Computed values

Compound, Space group, Case, Theory, Remark, Result
ordered Mg0.8Cd0.2Se0.4Te0.6, "R3m, #160", -, PET-OMat-S (machine-learned potential), -, formation enthalpy -0.90 eV atom⁻¹
lead gold zinc phosphide Pb3Au2Zn2P4, "P-3m1, #164", -, PET-OMat-S (machine-learned potential), -, min. optical phonon freq. at Γ (imag. as negative) 19.98 cm^-1
barium gold silver germanide Ba2AuAg3Ge4, "P-4m2, #115", -, PET-OMAD-S (machine-learned potential), -, shear modulus (VRH average) 23.53 GPa; aggregate Young's modulus Y (VRH) 63.04 GPa; C11 106.5 GPa; C12 34.33 GPa; C13 53.20 GPa; C33 96.21 GPa
ZrSn2 intermetallic, "I41/amd, #141", -, PET-OMat-S (machine-learned potential), -, formation enthalpy -0.31 eV atom⁻¹
Zr2NiGeSi, "C2/m, #12", under biaxial strain of -2.4% in the (001) plane, HISS, -, density of states within about 0.2 eV of the Fermi energy 0.386 states/eV per atom
YNiZn4 intermetallic, "F-43m, #216", -, r2SCAN, -, computed band gap E_g 0.00 eV
YTi2Ru3 intermetallic, "P4/mmm, #123", -, PBEsol+DMFT, -, largest long-lived d-shell local moment in the paramagnetic state 0.050 μB; largest instantaneous d-shell moment m_inst 1.546 μB; quasiparticle mass enhancement 1.103
zircon-type lutetium vanadate, -, under biaxial strain of +3% in the (001) plane, HSE06, -, conduction-band effective mass 1.12 m_0
V5CrFe4 intermetallic, "P4/mmm, #123", -, r2SCAN, doubtful, formation enthalpy -0.07 eV atom⁻¹
PdNi6, R-3m, -, EAM (force field), -, shear modulus (VRH average) 70.18 GPa; aggregate Young's modulus Y (VRH) 184.9 GPa; C11 289.3 GPa; C12 123.1 GPa; C13 99.86 GPa; C33 295.8 GPa
lead vanadium oxide Pb2VO4, "I4/mmm, #139", -, PBEsol, without LO-TO splitting, highest Γ-point phonon frequency 525 cm^-1
AuTaNbSb3, I212121, -, PET-OMat-S (machine-learned potential), -, min. optical phonon freq. at Γ (imag. as negative) 60.11 cm^-1
Pb7S5Se2, "C2/m, #12", under biaxial strain of +1.5% in the (001) plane, r2SCAN, -, V/N 27.9 Å³/atom
zirconium titanium platinum silicide ZrTi2Pt3Si3, "P3m1, #156", -, r2SCAN, -, V/N 17.6 Å³/atom
CoPd4Zn intermetallic, "P4/mmm, #123", external pressure of 6 GPa, HSE06, -, computed band gap E_g 0.00 eV
calcium nickel germanide CaNiGe2, "Cmcm, #63", -, PBEsol, -, bulk modulus K 86 GPa